Calculated properties

We ran r2SCAN meta-GGA on hafnium-site strontium adjacent to oxygen-site fluorine in polar orthorhombic HfO2 (Pca21, orthorhombic) (remark: the host may rearrange around F_O–Sr_Hf(+1)) and found that its binding energy (positive if they attract) (F_O(+1) + Sr_Hf(0) → F_O–Sr_Hf(+1)) is 0.52 eV.

When C on O's site next to Mg on Si's site in alpha-quartz SiO2 (P3221) is calculated with PBE0 (remark: the host may rearrange around Mg_Si(0)), the binding energy (positive if they attract) (C_O(0) + Mg_Si(0) → C_O–Mg_Si(0)) is 5.00 eV.